First-principles data

Formula & Case & Theory & Remark & (+1/0) charge transition level above the VBM of 4H-SiC [eV] & (0/-1) charge transition level above the VBM of 4H-SiC [eV] \\
\hline
H_i near SiO2/4H-SiC on the polar (0001) and (0001̄) faces (model 3) & 1.7 Å into the 4H-SiC from interface 1, the Si face, (0001), of 4H-SiC against SiO2, bonded to 1 C at charge +1, bonded to 3 Si at charge -1 & r2SCAN meta-GGA & one site in one model; a metastable level in HSE06; the same calculation in HSE06 missed its lab check & 1.95 & 1.19 \\